We ran PBEsol on HSE06 geometries on interstitial C in zinc-blende GaAs (F-43m) (charge +1, spin 1/2, about C2v symmetry, nucleus: As with 4 Ga at 2.36 to 2.48 Å, 3.53 Å from the atom with the most spin, mean of 2 alike) (remark: the isotropic part lacks core polarization; in a test radical the isotropic part was over 25% off the all-electron value) and found that its isotropic hyperfine coupling to arsenic-75 is 43.3 MHz and its ⁷⁵As dipolar hyperfine coupling A_dip (A∥ = A_iso + 2A_dip) is 10.3 MHz.

We ran PBEsol on HSE06 geometries on arsenic substituting for silicon in α-quartz SiO2 (P3221, #154) (charge 0, spin 1/2, about C2 symmetry, nucleus: As with 4 O at 1.74 to 1.82 Å, part of the defect and with the most spin) (remark: this charge is never the stable one; the isotropic part lacks core polarization; in a test radical the isotropic part was over 25% off the all-electron value) and found that its isotropic hyperfine coupling to arsenic-75 is 3877 MHz and its ⁷⁵As dipolar hyperfine coupling A_dip (A∥ = A_iso + 2A_dip) is 67.6 MHz.